First-principles data

YAgO3 (R-3c), cell parameters taken from YCuO3; r²SCAN; mean nearest-neighbour (NN) spacing 2.003 Å; Ag-site bond length averaged over the 6 nearest neighbours 1.975 Å
Pd2BiTe (P-6m2); rVV10; volume 23.3 A^3/atom
Co2CuAl (P4/mmm); GGA-PBEsol; bulk elastic modulus 197 GPa
Zr2WTi2C5 (R-3m), R-3m chemical order, 25% hetero-pairs; GGA-PBEsol; Debye temperature from elastic constants 734.6 K
Nb2Ni3Co (R-3m); MACE-MPA-0 (machine-learned potential); lowest Γ-point phonon frequency excluding acoustic modes (imaginary reported as negative) 24.91 1/cm
Na6GeSO8 (I4_1/amd); r²SCAN; crystallographic density D_x 2.635 g/cm^3; mean nearest-neighbour (NN) spacing 1.853 Å; a-axis length 7.547 Å; unit-cell edge length c 16.40 Å; first-shell ⟨d⟩ at the Na site 2.316 Å
LaY3Ag2 (P4/mmm), under uniaxial strain of +2.4% in the [110] direction; r²SCAN; average transverse strain -0.742 %
GeSeS (P4/mbm); HISS+SOC; volume 20.7 A^3/atom
MnCo4Ga3 (Pmmm), under biaxial strain of +2.4% in the (100) plane; GGA-PBEsol; DOS within ~0.2 eV of E_F 0.536 states/eV per atom; spin polarization near the Fermi level 44.18 %; largest on-site spin moment 2.812 μB; average in-plane normal stress (+ tensile, − compressive) 5.072 GPa
Li4CaBi2 (R-3m); PET-MAD-S 1.6 (machine-learned potential); isotropic shear modulus μ (Hill approximation) 22.37 GPa; modulus of elasticity (Hill average) 53.40 GPa; Voigt-Reuss-Hill Poisson ratio ν_VRH 0.193; polycrystalline longitudinal elastic wave velocity v_l 3.442 km/s; polycrystalline shear wave velocity 2.122 km/s; Debye temperature from elastic constants 244.4 K
MgHfTiO5 (Cmc2_1), under biaxial strain of +0.8% in the (001) plane; r²SCAN; volume 12.4 A^3/atom
NaNbS2 (P-6m2), under biaxial strain of -2% in the (0001) plane; PET-OMat-S (machine-learned potential); strain-induced change in total energy 8.565 meV per atom; average in-plane normal stress (+ tensile, − compressive) -3.890 GPa